First-principles data

compound & symmetry & theory & magnetic moment [μB/atom] \\
\hline
Hf3C2O & C2/m, No. 12 & DFT (r2SCAN) & 0.00 \\
Pd2SbPo & P-6m2, No. 187 & r2SCAN+rVV10 & 0.00 \\
Mn2Au5 & C2/m, No. 12 & DFT (r2SCAN) & 0.00 \\
Nb3S5 & P1, No. 1 & DFT (r2SCAN) & 0.00 \\